DFT results

* RhIr₃P₈ (No. 1): v2-sregTM onset of the high-absorption region (α ≥ 10/μm) 1.713 eV, reflectance R at λ = 589 nm 44.38 %, index of refraction n for 589 nm light 4.831, extinction coefficient κ (λ = 589 nm) 0.862, index of refraction n for 193 nm light 2.081, extinction coefficient κ (λ = 193 nm) 2.508
* AuCuRb₁₀O₄Te₂ (No. 139): GW (G₀W₀@r2SCAN) onset of the high-absorption region (α ≥ 10/μm) 3.658 eV, reflectance R at λ = 589 nm 9.372 %, index of refraction n for 589 nm light 1.882, extinction coefficient κ (λ = 589 nm) 0.000, index of refraction n for 193 nm light 1.802, extinction coefficient κ (λ = 193 nm) 1.079
* Ga₂CuAsS₂ (No. 119), In-for-Ga substitution (In_Ga), on 1 of 10 sublattice sites: GAM onset of the high-absorption region (α ≥ 10/μm) 1.850 eV, reflectance R at λ = 589 nm 27.13 %, index of refraction n for 589 nm light 3.103, extinction coefficient κ (λ = 589 nm) 0.447, index of refraction n for 193 nm light 1.874, extinction coefficient κ (λ = 193 nm) 2.547
* NaCl-type MgTe: hybrid DFT (HSE06) onset of the high-absorption region (α ≥ 10/μm) 3.086 eV, reflectance R at λ = 589 nm 25.48 %, index of refraction n for 589 nm light 3.038, extinction coefficient κ (λ = 589 nm) 0.000, index of refraction n for 193 nm light 1.841, extinction coefficient κ (λ = 193 nm) 2.950
* FeSi-type OsSi: DFT (r2SCAN) onset of the high-absorption region (α ≥ 10/μm) 1.192 eV, reflectance R at λ = 589 nm 47.24 %, index of refraction n for 589 nm light 4.880, extinction coefficient κ (λ = 193 nm) 2.272
* Pd₂SiGeSe₆ (No. 8): mTASK onset of the high-absorption region (α ≥ 10/μm) 2.227 eV, reflectance R at λ = 589 nm 30.62 %, index of refraction n for 589 nm light 3.459, extinction coefficient κ (λ = 589 nm) 0.244, index of refraction n for 193 nm light 2.397, extinction coefficient κ (λ = 193 nm) 1.332
* LuYS₃ (No. 63): DFT-PBEsol onset of the high-absorption region (α ≥ 10/μm) 2.522 eV, reflectance R at λ = 589 nm 29.60 %, index of refraction n for 589 nm light 3.356, extinction coefficient κ (λ = 589 nm) 0.309, index of refraction n for 193 nm light 1.906, extinction coefficient κ (λ = 193 nm) 2.018
* ilmenite TiNiO₃ (No. 148): hybrid DFT (HSE06) onset of the high-absorption region (α ≥ 10/μm) 4.326 eV, reflectance R at λ = 589 nm 15.88 %, index of refraction n for 589 nm light 2.325, extinction coefficient κ (λ = 589 nm) 0.000, index of refraction n for 193 nm light 2.276, extinction coefficient κ (λ = 193 nm) 1.067
* GaInAg₂Mg₄S₈ (No. 38): evGW0@r2SCAN onset of the high-absorption region (α ≥ 10/μm) 4.400 eV, reflectance R at λ = 589 nm 14.00 %, index of refraction n for 589 nm light 2.196, extinction coefficient κ (λ = 589 nm) 0.000, index of refraction n for 193 nm light 2.659, extinction coefficient κ (λ = 193 nm) 0.944
* Li5AgV2S6Se2 (Cm): HSEsol onset of the high-absorption region (α ≥ 10/μm) 2.887 eV, reflectance R at λ = 589 nm 15.17 %, index of refraction n for 589 nm light 2.276, extinction coefficient κ (λ = 589 nm) 0.000, index of refraction n for 193 nm light 1.383, extinction coefficient κ (λ = 193 nm) 1.255
* MgGe₂O₃ (No. 12): r2SCANh onset of the high-absorption region (α ≥ 10/μm) 3.501 eV, reflectance R at λ = 589 nm 14.63 %, index of refraction n for 589 nm light 2.239, extinction coefficient κ (λ = 589 nm) 0.000, index of refraction n for 193 nm light 1.883, extinction coefficient κ (λ = 193 nm) 1.287
* orthorhombic perovskite InBiO₃ (No. 33): hybrid DFT (HSE06) onset of the high-absorption region (α ≥ 10/μm) 4.330 eV, reflectance R at λ = 589 nm 15.76 %, index of refraction n for 589 nm light 2.317, extinction coefficient κ (λ = 589 nm) 0.000, index of refraction n for 193 nm light 2.250, extinction coefficient κ (λ = 193 nm) 1.486
* V₄HgZn₃O₁₄ (No. 5): hybrid DFT (HSE06) onset of the high-absorption region (α ≥ 10/μm) 3.872 eV, reflectance R at λ = 589 nm 14.66 %, index of refraction n for 589 nm light 2.241, extinction coefficient κ (λ = 589 nm) 0.000, index of refraction n for 193 nm light 2.320, extinction coefficient κ (λ = 193 nm) 1.160
* CsTlK2S2 (Pmn21): SCAN onset of the high-absorption region (α ≥ 10/μm) 2.574 eV, reflectance R at λ = 589 nm 19.48 %, index of refraction n for 589 nm light 2.580, extinction coefficient κ (λ = 589 nm) 0.001, index of refraction n for 193 nm light 1.429, extinction coefficient κ (λ = 193 nm) 0.852
* chalcopyrite CdGeP₂: TPSSh onset of the high-absorption region (α ≥ 10/μm) 2.430 eV, reflectance R at λ = 589 nm 34.35 %, index of refraction n for 589 nm light 3.823, extinction coefficient κ (λ = 589 nm) 0.177, index of refraction n for 193 nm light 1.823, extinction coefficient κ (λ = 193 nm) 2.597 [expt.: refractive index = 3.15 (chalcopyrite, at 10600 nm)]
* Sr₂Sb₂O₂Se₃ (No. 12): DFT (r2SCAN) onset of the high-absorption region (α ≥ 10/μm) 1.678 eV, reflectance R at λ = 589 nm 41.48 %, index of refraction n for 589 nm light 4.087, extinction coefficient κ (λ = 589 nm) 1.435, index of refraction n for 193 nm light 1.732, extinction coefficient κ (λ = 193 nm) 1.335
* Lu4Te3S2O2 (C2): B1WC (remark: doubtful: the k-mesh, or the interpolation on it, may be too coarse) onset of the high-absorption region (α ≥ 10/μm) 1.909 eV, reflectance R at λ = 589 nm 38.82 %, index of refraction n for 589 nm light 3.707, extinction coefficient κ (λ = 589 nm) 1.442
* Pb₅SnO₈ (No. 10): hybrid DFT (HSE06) onset of the high-absorption region (α ≥ 10/μm) 3.368 eV, reflectance R at λ = 589 nm 17.81 %, index of refraction n for 589 nm light 2.460, extinction coefficient κ (λ = 589 nm) 0.000, index of refraction n for 193 nm light 2.386, extinction coefficient κ (λ = 193 nm) 1.449
* Al₂BaB₂O₇ (No. 155): DFT-PBEsol onset of the high-absorption region (α ≥ 10/μm) 6.230 eV, reflectance R at λ = 589 nm 5.960 %, index of refraction n for 589 nm light 1.646, extinction coefficient κ (λ = 589 nm) 0.000, index of refraction n for 193 nm light 1.991, extinction coefficient κ (λ = 193 nm) 0.221
* Cu₃LiCl₄ (No. 121): r2SCAN0 onset of the high-absorption region (α ≥ 10/μm) 6.127 eV, reflectance R at λ = 589 nm 8.598 %, index of refraction n for 589 nm light 1.830, extinction coefficient κ (λ = 589 nm) 0.000, index of refraction n for 193 nm light 2.164, extinction coefficient κ (λ = 193 nm) 0.286
* ordered PbSe₀.₅Te₀.₅ (No. 141): hybrid DFT (HSE06) onset of the high-absorption region (α ≥ 10/μm) 1.699 eV, reflectance R at λ = 589 nm 57.17 %, index of refraction n for 589 nm light 6.608, extinction coefficient κ (λ = 589 nm) 1.957, index of refraction n for 193 nm light 0.972, extinction coefficient κ (λ = 193 nm) 1.248
* pyrite-type SnO₂: hybrid DFT (HSE06) onset of the high-absorption region (α ≥ 10/μm) 4.645 eV, reflectance R at λ = 589 nm 12.56 %, index of refraction n for 589 nm light 2.098, index of refraction n for 193 nm light 2.298, extinction coefficient κ (λ = 193 nm) 0.362 [expt.: SnO2 (P42/mnm): refractive index = 1.997 (at 589 nm)]
* Ag₂BeSiTeSe₃ (No. 1): hybrid DFT (HSE06) onset of the high-absorption region (α ≥ 10/μm) 3.165 eV, reflectance R at λ = 589 nm 21.97 %, index of refraction n for 589 nm light 2.764, extinction coefficient κ (λ = 589 nm) 0.000, index of refraction n for 193 nm light 2.209, extinction coefficient κ (λ = 193 nm) 1.831
* In₂ZnGeN₄ (No. 42): DFT (r2SCAN) onset of the high-absorption region (α ≥ 10/μm) 2.611 eV, reflectance R at λ = 589 nm 19.09 %, index of refraction n for 589 nm light 2.515, extinction coefficient κ (λ = 589 nm) 0.277, index of refraction n for 193 nm light 2.269, extinction coefficient κ (λ = 193 nm) 1.196